Computed values

Within r²SCAN+D3(BJ), In4Se5S (Cm) is found to have a volume of 25 Å³/atom.